{"formula": "amorphous Al2O3 with 7.2 OH/nm²", "case": "Mo(C6H6)2 adsorbed on a full inhibitor layer of (dimethylamino)trimethylsilane (bound by SiMe3(NMe2) + H* → SiC3H9* + C2H7N; 2.7 per nm²), 1.11 nm² supercell", "xc": "transition-state theory on HSE06-D3(BJ)//r²SCAN+rVV10", "remark": "not checked against measurements; a structure isn't fully relaxed; one patch of a glass that a learned potential made; the slab has a lower form; with estimated vibrations", "Arrhenius Ea for molecular desorption at 250 °C [eV]": 0.56, "log10 k_des (k_des in s⁻¹) for desorption of the intact molecule at 150 °C": 9.7, "log10 k_des (k_des in s⁻¹) for desorption of the intact molecule at 250 °C": 11.0, "log10 k_des (k_des in s⁻¹) for desorption of the intact molecule at 350 °C": 11.9}
{"formula": "α-aluminium fluoride", "case": "zinc dopant on an aluminum site", "xc": "r²SCAN with HSE06 band edges + a polaron self-interaction correction", "remark": "this method missed its lab check on levels", "ZPL of the conduction-band-to-defect transition (initial charge state 0) [eV]": 6.38, "reorganisation energy λ for electron capture by a centre of charge 0 [eV]": 1.57, "average phonon energy for electron capture in charge state 0 [meV]": 84, "lower bound on the HR factor for electron capture at charge 0": 18.7, "classical electron capture barrier for charge state 0 [eV]": 3.68, "emission FWHM at 300 K for electron capture in charge state 0 [eV]": 0.89}
{"formula": "(O2)_i in amorphous In–Ga–Zn–O (In:Ga:Zn = 4:1:1)", "case": "located by a void, where at net charge 0 it sits as triplet molecular O2, one end forming a 2.33 Å Zn–O bond and the other O free of metal bonds", "xc": "DFT-HSE06", "remark": "a learned potential made the glass; not checked against measurements, and a related check on crystals missed; one site in one model", "defect correlation energy U_eff [eV]": -0.14}
{"formula": "Zr2Al4C5", "sg": "R-3m, No. 166", "case": "geometry optimized at the r²SCAN level", "xc": "r²SCAN + Boltzmann transport with a constant mean free path", "remark": "this method missed its lab check; so anisotropic that a polycrystal's value can lie far from the mean", "Hall carrier concentration nH at 295 K (from the magnitude of the mean RH) [×10²² cm⁻³]": 0.650, "Hall mobility μH at 295 K per nanometer of mean free path [cm²/(V s)]": 2.41}